DFT results

With AM05, we obtain for the In_i^0 defect in In3Ga3As2Sb4 (space group P3m1, trigonal) (relative to the pure elements, supercell of 36 atoms) (remark: doubtful: it includes the strain energy of another functional's geometry) a formation energy of 1.30 eV.